Simulation summary

With DFT-PBE, we obtain for Y₇As₃ (P6₃mc, No. 186) a largest atomic moment of 0.05 μB, a magnetisation of 0.02 T and a size of the spin polarisation at Fermi level of 11 %.